formula, space group, system, theory, result
RbAuS, "Cmcm, no. 63", "(100) surface, 16.5 Å thick layer", PBEsol, ⟨dNN⟩ 2.637 Å; z_max − z_min of the slab's atomic positions 13.22 Å; separation of the closest pair of atoms 2.302 Å
InGa₂P₃, "Cm, no. 8", "substitutional Ge on the P site (Ge(P)) (next to 3 Ga and 1 In), biaxial ε∥ = -3.6% in (112̄0) ({110} in cubic indices), 1/12 substitution", PBE, a 6.677 Å; lattice parameter b 4.131 Å; lattice parameter c 9.479 Å; average distance from the dopant site to its 4 nearest neighbors 2.464 Å; volume change per atom 0.819 %